DFT results

compound & space group & system & method & remark & result \\
\hline
Lu₆CoO₁₂ & R3̄, No. 148 & - & hybrid DFT (HSE06) & - & density of states within about 0.4 eV of the Fermi level 0.174 states/eV per atom; spin polarisation near the Fermi level -88.82 % \\
Cs₂AgBiCl₆ double perovskite & - & -0.8% biaxial strain in the (001) plane & DFT (r2SCAN) & - & static dielectric constant 10.8 \\
ordered Ba₀.₅Ca₀.₅AgZn & P3̄m1, No. 164 & - & DFT (r2SCAN) & - & formation energy -0.27 eV per atom \\
Ba₂NiCuAs₂ & P6̄m2, No. 187 & on the lattice of Ba2NiAuAs2 & optB86b-vdW & - & net magnetic moment 0.01 μB per atom \\
NaGaSnS₄ & I4̄, No. 82 & - & DFT-PBEsol & - & static dielectric constant 8.4 \\
W2GeP & P4mm & - & DFT (r2SCAN) & - & density of states within about 0.2 eV of the Fermi level 0.305 states/eV per atom; mean Fermi velocity 5.580 10⁵ m/s \\
ordered AuScSe₀.₅S₁.₅ & Cm, No. 8 & - & hybrid DFT (HSE06) & - & mean distance from the Sc site to its 4 nearest neighbours 2.526 Å \\
GaAl3P3Sb & Pmm2 & - & WC & doubtful & hole mass (harmonic mean over directions) 0.357 m_e \\
LaBrClI & Pm & - & r2SCAN+SOC & - & volume 32.4 Å³ per atom \\
BePb₃STe₃ & R3m, No. 160 & - & PET-OMat-S (machine-learned potential) & - & volume 35.0 Å³ per atom \\
Rh₄Cu & I4/m, No. 87 & - & PET-OMat-S (machine-learned potential) & - & bulk modulus 220 GPa \\
Heusler Fe₂GaV & - & -0.75% biaxial strain in the (001) plane & hybrid DFT (HSE06) & - & computed smallest direct gap 1.747 eV; energy relative to the unstrained cell 2.018 meV/atom; mean in-plane stress, positive in tension -3.862 GPa \\
MnSn₄ & Fmmm, No. 69 & - & DFT (r2SCAN) & - & volume 25.4 Å³ per atom \\
Ga2SbP & P-4m2 & - & hybrid DFT (HSE06) & - & volume 24.4 Å³ per atom \\
BaGd₂O₃ & P3̄m1, No. 164 & - & MACE-MPA-0 (machine-learned potential) & not the ground state & volume 17.1 Å³ per atom \\
Ti₃Mo₄ & R3̄m, No. 166 & - & DFT (r2SCAN) & - & computed band gap 0.00 eV \\